DFT results

| Compound | Symmetry | Case | Functional | Remark | Result |
|---|---|---|---|---|---|
| ordered Si0.5Sn0.5 | Pmma | biaxially strained by -2.4% in the (001) plane, cell otherwise fixed | PBEsol | - | strain energy Es 15.15 meV per atom; average in-plane stress (tensile positive) -3.824 GPa |
| Rb6AuCuO2 | P-6m2 | +1.2% biaxial strain in the (0001) plane | PBEsol | - | strain energy Es 0.441 meV per atom; average in-plane stress (tensile positive) 0.231 GPa |
| Ru4GeSi3 | R3 | +2.4% biaxial strain in the (11-20) plane | PET-MAD-S 1.6+D3(BJ) (machine-learned potential) | - | strain energy Es 13.85 meV per atom; average in-plane stress (tensile positive) 6.853 GPa |
| Hf5Al2C3 | R-3m | uniaxially strained by -3.6% along [11-20], zero transverse strain | PET-OMAD-S (machine-learned potential) | - | strain energy Es 18.54 meV per atom; axial stress under uniaxial loading (tensile positive) -10.89 GPa |
| Ge7SeTe6 | R3 | -3.6% biaxial strain in the (0001) plane, other dimensions held | r2SCAN | doubtful | strain energy Es 27.72 meV per atom |
| ferroelectric orthorhombic zirconia | - | +1% biaxial strain parallel to (001) | PET-MAD-S 1.6 (machine-learned potential) | - | strain energy Es 3.047 meV per atom; average in-plane stress (tensile positive) 4.168 GPa |
| HfSiC2 | P63mc | +1% biaxial strain parallel to (0001) | PBE | - | strain energy Es 2.623 meV per atom; average in-plane stress (tensile positive) 3.130 GPa |
| CuIn2GeO6 | P-6m2 | -1.2% biaxial strain parallel to (0001) | CHGNet 0.3.0 (machine-learned potential) | - | strain energy Es 1.321 meV per atom; average in-plane stress (tensile positive) -1.200 GPa |